Simulation summary

The (P(In)–V(In)) defect complex in zinc-blende InP (charge -1, Cs symmetry, local vibrational mode: the 6th highest of 10 found about its light atoms, mostly of atoms other than the defect's P, in a phonon gap) was studied in r2SCAN (remark: further local modes may be missing), where its share of the mode's kinetic energy (on a P 2.28 Å from the defect's P) equals 0.19, its share of the mode's kinetic energy (on a nearby P, the highest in share of 4 such) equals 0.08, its share of the mode's kinetic energy (on a nearby P, the 2nd highest in share of 4 such) equals 0.08, its share of the mode's kinetic energy (on a nearby P, the 3rd highest in share of 4 such) equals 0.07, its share of the mode's kinetic energy (on a P 2.29 Å from the defect's P, the higher in share of 2 such) equals 0.07 and its share of the mode's kinetic energy (on a nearby P, the 4th highest in share of 4 such) equals 0.07.